Computed values

PBEsol predicts that AlGaAs2 in P4/mmm (remark: doubtful) has an excess enthalpy over a mechanical mixture of Fm3̄m AlAs and Fm3̄m GaAs of 4.397 meV/atom.